DFT results

stibnite Sb2S3 (Pnma), F on S's site, on the 4c site with 3 Sb neighbours at a mean 2.75 Å by DD-RSH-CAM => distance from the F atom to its nearest neighbour, Sb (charge +1) 1.96 Å, displacement of the F atom from the lattice site (charge +1) 0.60 Å, distance from the F atom to its nearest neighbour, Sb (charge -1) 1.97 Å, displacement of the F atom from the lattice site (charge -1) 1.08 Å